First-principles data

Crystal; Symmetry; Functional; Average Te-site bond length (3 nearest neighbors) [Å]
ZrSn₂PtTe₈; C2/m, monoclinic; r2SCAN; 2.899
In₃GaTe₄; Pm, monoclinic; r2SCAN+D3(BJ); 2.804
Hf₂ZrSnTe₈; P2/m, monoclinic; PBE+D3(BJ); 2.904
PtWTe4; P2/m; rev-vdW-DF2; 2.732
AsPTe3; C2/m; PBE+D3(BJ); 2.755
HfZr2TaTe8; P2/m; PBE+D3(BJ); 2.857
FeTaO₂Te₂; P2/m, monoclinic; PBEsol; 2.711
ZrSnTe4; P2/m; PBE+D3(BJ); 2.941
WMoTe₄; Cc, monoclinic; rev-vdW-DF2; 2.734
TaPtTe₄; P2/m, monoclinic; PBE+D3(BJ); 2.750